Calculated properties

Within DFT-PBEsol, Ca2HfRuO6 in C2/m is found to have a Ca-site bond length averaged over the 12 nearest neighbours of 2.788 Å.
Within DFT-r2SCAN, monoclinic ordered Ba₀.₅Ca₀.₅TiO₃ in Cm, monoclinic is found to have a Ca-site bond length averaged over the 12 nearest neighbours of 2.751 Å.